DFT results

Calculations on an In atom (bonded to 5 O; 2.75 Å from the defect) at an O vacancy holding one H (charge +1; as H on metal; the missing O was bonded to 2 In and 2 Ga; nearest metals Ga at 1.9 Å, In at 2.2 Å, Ga at 2.6 Å, In at 2.8 Å and In at 3.5 Å) in a-InGaZnO₄ cooled at a rate of 270 × 10¹² K/s with DFT-r2SCAN (remark: such values missed their lab check, which had only other elements; a learned potential made the glass) yield a C_Q (e²qQ/h) of ¹¹⁵In of 243 MHz and an EFG tensor asymmetry of 0.73.
Calculations on an In atom (bonded to 5 O at 2.07 to 2.27 Å) in amorphous In-Ga-Zn oxide (In:Ga:Zn = 10:1:1) (defect-free, quenched sample 3) with HSE06 on r²SCAN geometries (remark: such values missed their lab check, which had only other elements; a learned potential made the glass; the sign means little, as η is near 1) yield a C_Q (e²qQ/h) of ¹¹⁵In of -297 MHz.
Calculations on an In atom (bonded to 5 O at 2.06 to 2.36 Å) in amorphous In-Ga-Zn-O (In:Ga:Zn = 2:1:1) (melt-quench model no. 2, without defects) with HSE06 on r²SCAN geometries (remark: such values missed their lab check, which had only other elements; a learned potential made the glass) yield a C_Q (e²qQ/h) of ¹¹⁵In of 257 MHz.
Calculations on an In atom (bonded to 6 O at 2.08 to 2.37 Å) (the higher in coupling of 2 such) in a-In-Ga-O (cation ratio In:Ga = 3:1) (melt-quench model no. 3, without defects) with r²SCAN with semicore states (remark: such values missed their lab check, which had only other elements; a learned potential made the glass; the sign means little, as η is near 1) yield a C_Q (e²qQ/h) of ¹¹⁵In of 247 MHz.
Calculations on an In atom (bonded to 5 O; 3.60 Å from the defect) at an O vacancy holding two H (charge 0; as two H on metals; the missing O was bonded to 4 In; nearest metals In at 2.1 Å, In at 2.2 Å, In at 2.7 Å, In at 3.0 Å and In at 3.5 Å) in a-In-Zn-O (cation ratio In:Zn = 2:1) with LAK on r²SCAN geometries (remark: such values missed their lab check, which had only other elements; a learned potential made the glass; the structure isn't a minimum in HSE06) yield a C_Q (e²qQ/h) of ¹¹⁵In of 356 MHz.